DFT results

indium gallium oxide (amorphous, 1 In per 1 Ga), O atom (bonded to 3 In and 1 Ga; 3.07 Å from the defect) at an O vacancy (charge +2; the missing O was bonded to 3 In and 1 Ga; nearest metals In at 2.0 Å, In at 2.1 Å, Ga at 2.3 Å, In at 2.5 Å and Ga at 3.3 Å); r2SCAN meta-GGA (remark: such values missed their lab check; a learned potential made the glass); nuclear quadrupole coupling constant C_Q of ¹⁷O: -2.68 MHz; electric field gradient asymmetry parameter: 0.21
indium gallium oxide (amorphous, 1 In per 5 Ga), O atom (bonded to 3 Ga; 1.35 Å from the defect) at an O vacancy with two H 4.2 and 7.2 Å away (charge +2; as one H on metal and a hydroxyl; the missing O was bonded to 3 Ga; the metals nearest to the vacant site are Ga at 1.9 Å, Ga at 2.2 Å, Ga at 2.3 Å, Ga at 3.0 Å and Ga at 3.0 Å); r2SCAN meta-GGA (remark: such values missed their lab check; a learned potential made the glass); nuclear quadrupole coupling constant C_Q of ¹⁷O: 4.92 MHz; electric field gradient asymmetry parameter: 0.18
amorphous Ga-Zn oxide (Ga:Zn = 2:1), O atom (neighbours Ga at 1.88 Å (which has 4 O), Ga at 1.88 Å (4 O), Ga at 2.03 Å (5 O); 3.34 Å from the defect) at an O vacancy (charge 0; the missing O was bonded to 2 Ga and 2 Zn; nearest metals Zn at 2.1 Å, Ga at 2.2 Å, Ga at 2.2 Å, Zn at 2.3 Å and Ga at 3.5 Å); r2SCAN meta-GGA (remark: such values missed their lab check; a learned potential made the glass); nuclear quadrupole coupling constant C_Q of ¹⁷O: 5.64 MHz; electric field gradient asymmetry parameter: 0.12
indium gallium oxide (amorphous, 2 In per 1 Ga), O atom (bonded to 2 In and 1 Ga at 1.84 to 2.21 Å), quenched, defect-free, sample ID 5; HSE06 on r2SCAN geometries (remark: such values missed their lab check; a learned potential made the glass); nuclear quadrupole coupling constant C_Q of ¹⁷O: 5.66 MHz
indium gallium oxide (amorphous, 1 In per 2 Ga), O atom (bonded to 1 In and 3 Ga at 1.86 to 2.45 Å), quenched, defect-free, sample ID 5; HSE06 on r2SCAN geometries (remark: such values missed their lab check; a learned potential made the glass; the sign means little, as η is near 1); nuclear quadrupole coupling constant C_Q of ¹⁷O: -2.69 MHz
indium zinc oxide (amorphous, 5 In per 1 Zn), O atom (bonded to 4 In at 2.10 to 2.34 Å), quenched, defect-free, sample ID 6; HSE06 on r2SCAN geometries (remark: such values missed their lab check; a learned potential made the glass); nuclear quadrupole coupling constant C_Q of ¹⁷O: -2.23 MHz
a-In–Ga–Zn–O with cation ratio In:Ga:Zn = 1:2:1, O atom (bonded to 2 Ga and 1 Zn; 3.31 Å from the defect) at an O vacancy (charge 0; the missing O was bonded to 1 In and 2 Ga; nearest metals Ga at 1.4 Å, Ga at 1.5 Å, In at 3.3 Å, In at 3.4 Å and Ga at 3.5 Å); r2SCAN meta-GGA (remark: such values missed their lab check; a learned potential made the glass; includes a lasting rearrangement of the glass); nuclear quadrupole coupling constant C_Q of ¹⁷O: 4.11 MHz; electric field gradient asymmetry parameter: 0.39
indium zinc oxide (amorphous, 1 In per 1 Zn), O atom (bonded to 3 In and 1 Zn; 3.74 Å from the defect) at interstitial H (charge +1; as a hydroxyl; nearest metals Zn at 2.2 Å, In at 2.6 Å, In at 2.7 Å, In at 2.7 Å and In at 2.9 Å); HSE06 on r2SCAN geometries (remark: such values missed their lab check; a learned potential made the glass); nuclear quadrupole coupling constant C_Q of ¹⁷O: -3.29 MHz
InGaZnO₄ in a low-density amorphous state at 5.53 g/cm³, O atom (bonded to 1 Ga and 2 Zn; 3.67 Å from the defect) at interstitial H (charge +1; as a hydroxyl; nearest metals Ga at 2.3 Å, Zn at 2.3 Å, Zn at 2.7 Å, Ga at 2.8 Å and In at 3.0 Å); r2SCAN meta-GGA (remark: such values missed their lab check; a learned potential made the glass); nuclear quadrupole coupling constant C_Q of ¹⁷O: 5.92 MHz; electric field gradient asymmetry parameter: 0.38
indium gallium oxide (amorphous, 3 In per 1 Ga), O atom (bonded to 4 In; 3.15 Å from the defect) at an O vacancy (charge +2; the missing O was bonded to 3 In; nearest metals In at 2.4 Å, In at 2.6 Å, In at 2.8 Å, In at 2.8 Å and Ga at 2.9 Å); LAK on r2SCAN geometries (remark: such values missed their lab check; a learned potential made the glass); nuclear quadrupole coupling constant C_Q of ¹⁷O: 3.89 MHz
a-In–Ga–Zn–O with cation ratio In:Ga:Zn = 1:3:2, O atom (bonded to 2 Ga and 2 Zn; 2.51 Å from the defect) at an O vacancy (charge 0; the missing O was bonded to 1 In, 2 Ga and 1 Zn; nearest metals In at 1.6 Å, Ga at 2.0 Å, Zn at 2.1 Å, Ga at 2.2 Å and Zn at 3.6 Å); r2SCAN meta-GGA (remark: such values missed their lab check; a learned potential made the glass); nuclear quadrupole coupling constant C_Q of ¹⁷O: 1.75 MHz; electric field gradient asymmetry parameter: 0.85
a-In–Ga–Zn–O with cation ratio In:Ga:Zn = 2:3:1, O atom (bonded to 1 In and 3 Ga; 3.96 Å from the defect) at interstitial H (charge +1; as a hydroxyl; nearest metals Ga at 2.3 Å, Ga at 2.6 Å, In at 2.6 Å, In at 3.0 Å and Ga at 3.0 Å); r2SCAN meta-GGA (remark: such values missed their lab check; a learned potential made the glass); nuclear quadrupole coupling constant C_Q of ¹⁷O: 2.36 MHz; electric field gradient asymmetry parameter: 0.33
amorphous In-Ga-Zn oxide (In:Ga:Zn = 10:1:1), O atom (bonded to 2 In, 1 Ga and 1 Zn at 1.91 to 2.16 Å), defect-free, quenched sample 5; HSE06 on r2SCAN geometries (remark: such values missed their lab check; a learned potential made the glass); nuclear quadrupole coupling constant C_Q of ¹⁷O: 3.80 MHz
indium zinc oxide (amorphous, 2 In per 1 Zn), O atom (bonded to 2 In and 1 Zn; 2.83 Å from the defect) at interstitial H (charge -1; as a hydroxyl; nearest metals In at 2.6 Å, In at 2.8 Å, In at 2.8 Å, In at 2.8 Å and In at 3.2 Å); r2SCAN meta-GGA (remark: such values missed their lab check; a learned potential made the glass; it may ionize in a larger cell; metals trap two of the electrons, and in HSE06 such forms are almost never as stable as charge +1; includes a lasting rearrangement of the glass); nuclear quadrupole coupling constant C_Q of ¹⁷O: 4.84 MHz; electric field gradient asymmetry parameter: 0.55
a-In–Ga–Zn–O with cation ratio In:Ga:Zn = 1:3:6, O atom (bonded to 1 Ga and 2 Zn; 3.59 Å from the defect) at an O vacancy holding one H (charge -1; as H on metal; the missing O was bonded to 1 Ga and 3 Zn; nearest metals Ga at 1.8 Å, Zn at 2.0 Å, Zn at 2.0 Å, Zn at 2.6 Å and In at 3.3 Å); LAK on r2SCAN geometries (remark: such values missed their lab check; a learned potential made the glass; it may ionize in a larger cell; metals trap two of the electrons, and in HSE06 such forms are almost never as stable as charge +1); nuclear quadrupole coupling constant C_Q of ¹⁷O: 5.10 MHz
amorphous Ga-Zn oxide (Ga:Zn = 5:1), O atom (bonded to 1 Ga and 2 Zn at 1.82 to 2.01 Å), defect-free, quenched sample 6; r2SCAN meta-GGA (remark: such values missed their lab check; a learned potential made the glass); nuclear quadrupole coupling constant C_Q of ¹⁷O: 5.41 MHz; electric field gradient asymmetry parameter: 0.65
a-In–Ga–Zn–O with cation ratio In:Ga:Zn = 3:2:1, O atom (bonded to 3 In; 3.71 Å from the defect) at an O vacancy (charge 0; the missing O was bonded to 2 In, 1 Ga and 1 Zn; nearest metals Zn at 1.5 Å, Ga at 1.7 Å, In at 2.2 Å, In at 2.7 Å and In at 3.2 Å); HSE06 on r2SCAN geometries (remark: such values missed their lab check; a learned potential made the glass); nuclear quadrupole coupling constant C_Q of ¹⁷O: 5.32 MHz
indium zinc oxide (amorphous, 1 In per 3 Zn), O atom (bonded to 4 Zn; 3.06 Å from the defect) at interstitial H (charge -1; as H on metal; nearest metals Zn at 1.6 Å, Zn at 1.7 Å, Zn at 2.7 Å, In at 2.9 Å and Zn at 3.2 Å); r2SCAN meta-GGA (remark: such values missed their lab check; a learned potential made the glass; usually not the lowest form at this charge; includes a lasting rearrangement of the glass; the sign means little, as η is near 1); nuclear quadrupole coupling constant C_Q of ¹⁷O: 1.27 MHz; electric field gradient asymmetry parameter: 0.90
a-In–Ga–Zn–O with cation ratio In:Ga:Zn = 2:1:3, O atom (bonded to 2 In, 1 Ga and 1 Zn; 3.98 Å from the defect) at interstitial H (charge -1; as a hydroxyl; nearest metals Zn at 2.2 Å, In at 2.4 Å, In at 2.6 Å, Zn at 2.7 Å and Zn at 2.8 Å); HSE06 on r2SCAN geometries (remark: such values missed their lab check; a learned potential made the glass; it may ionize in a larger cell; metals trap two of the electrons, and in HSE06 such forms are almost never as stable as charge +1); nuclear quadrupole coupling constant C_Q of ¹⁷O: 3.41 MHz
a-In–Ga–Zn–O with cation ratio In:Ga:Zn = 3:1:2, O atom (bonded to 1 In and 2 Zn; 2.51 Å from the defect) at interstitial H (charge -1; as H on metal; nearest metals Ga at 1.7 Å, In at 1.9 Å, In at 2.3 Å, Zn at 3.2 Å and Ga at 3.5 Å); HSE06 on r2SCAN geometries (remark: such values missed their lab check; a learned potential made the glass; usually not the lowest form at this charge); nuclear quadrupole coupling constant C_Q of ¹⁷O: 4.52 MHz
indium zinc oxide (amorphous, 1 In per 5 Zn), O atom (bonded to 1 In and 2 Zn; to 2 In and 2 Zn without the defect; 2.34 Å from the defect) at an O vacancy (charge +2; the missing O was bonded to 1 In and 2 Zn; nearest metals In at 2.1 Å, Zn at 2.3 Å, Zn at 2.4 Å, Zn at 3.1 Å and Zn at 3.1 Å); LAK on r2SCAN geometries (remark: such values missed their lab check; a learned potential made the glass); nuclear quadrupole coupling constant C_Q of ¹⁷O: 3.92 MHz
gallium zinc oxide (amorphous, 1 Ga per 5 Zn), O atom (bonded to 4 Zn; 2.99 Å from the defect) at an O vacancy (charge +2; the missing O was bonded to 4 Zn; nearest metals Zn at 2.1 Å, Zn at 2.6 Å, Zn at 2.7 Å, Zn at 2.8 Å and Zn at 3.4 Å); LAK on r2SCAN geometries (remark: such values missed their lab check; a learned potential made the glass; the sign means little, as η is near 1); nuclear quadrupole coupling constant C_Q of ¹⁷O: 1.36 MHz
a-In–Ga–Zn–O with cation ratio In:Ga:Zn = 1:4:1, O atom (bonded to 1 In and 2 Ga; 3.73 Å from the defect) at interstitial H (charge +1; as a hydroxyl; nearest metals Ga at 2.4 Å, Ga at 2.6 Å, In at 2.6 Å, Zn at 2.8 Å and In at 3.3 Å); HSE06 on r2SCAN geometries (remark: such values missed their lab check; a learned potential made the glass; includes a lasting rearrangement of the glass); nuclear quadrupole coupling constant C_Q of ¹⁷O: 6.13 MHz